Calculated properties

| crystal | space group | case | method | IP [eV] |
|---|---|---|---|---|
| USb2O6(001) slab | C2/m | O termination above Sb, from the bulk band edges | HSE | 6.13 |
| BaSrSi (barium strontium silicide) | Pnma | (101) surface, Ba termination above Si, from the bulk band edges | HSE | 2.35 |